Computed values

CoFe2Se4 in C2/m / vdW-DF2 (remark: doubtful) / mean atomic volume: 18.7 Å³ per atom
HfZr2STe5 in Cm, monoclinic, biaxial ε∥ = +0.5%, (001) plane / r2SCAN+rVV10 / density of states within about 0.2 eV of the Fermi energy: 0.174 states/eV per atom